First-principles data

Na<sub>2</sub>SnTeO<sub>6</sub> [R-3] by PBEsol (remark: without LO-TO splitting) -> highest zone-center phonon 774 cm-1
ZnIn2SnN4 [I-4] by PBEsol (remark: without LO-TO splitting) -> highest zone-center phonon 606 cm-1
SnH4 [C2/c], at 1 GPa by r2SCAN+D3(BJ) (remark: without LO-TO splitting) -> highest zone-center phonon 1962 cm-1
ordered PbGe<sub>0.25</sub>Sn<sub>0.75</sub> [Cmm2] by r2SCAN (remark: without LO-TO splitting) -> highest zone-center phonon 189 cm-1